Calculations on matlockite-type lead fluorobromide with revTPSS yield an orientation-averaged shear modulus G of 18.6 GPa, a polycrystalline Young's modulus E of 48.9 GPa, a ν<sub>iso</sub> of 0.312, an elastic constant C<sub>11</sub> of 75.4 GPa, an elastic constant C<sub>12</sub> of 39.8 GPa and an elastic constant C<sub>13</sub> of 35.3 GPa.